First-principles data

At the HSE06 on r2SCAN geometries level, an In atom (neighbours O at 2.03, 2.07, 2.17, 2.18 and 2.23 Å; nearest metal Ga at 2.94 Å; 2.26 Å from the defect) at an O vacancy (charge +1; the missing O was bonded to 3 In and 1 Ga; nearest metals Ga at 1.8 Å, In at 2.3 Å, In at 2.5 Å, In at 2.7 Å and Ga at 3.3 Å) in InGaZnO$_{4}$ (amorphous, low density, 5.53 g/cm³) (remark: a learned potential made the glass; this form is never the stable one in HSE06) shows a spin-up minus spin-down s-electron count in the atomic PAW sphere of 0.000 electrons, a p-orbital spin population in the atom's PAW sphere of 0.003 electrons and an on-site d spin population (PAW sphere) of 0.004 electrons.